Simulation summary

one H2O molecule on free-standing graphene with a four-atom hole (one C and its three neighbours) by transition-state theory on rev-vdW-DF2 on r²SCAN+rVV10 geometries (remark: not checked against measurements; assumes that the spin changes freely; rough, by a factor of ten or more; no tunnelling) → log10 of the permeation rate per pore in s⁻¹ from the gas at 1 bar and 25 °C -48.8, log10 of the permeation rate per pore in s⁻¹ from the gas at 1 bar and 400 °C -19.0
Ar/1H-MoSe2 (one Ar atom, free-standing monolayer, one top-side V_Se) by transition-state theory on HSE06-D3(BJ) on r²SCAN+rVV10 geometries (remark: not checked against measurements; bonds of the sheet break open; new bonds form within the sheet; rough, by a factor of ten or more; no tunnelling) → log10 of the permeation rate per pore in s⁻¹ from the gas at 1 bar and 25 °C -121.7, log10 of the permeation rate per pore in s⁻¹ from the gas at 1 bar and 400 °C -50.6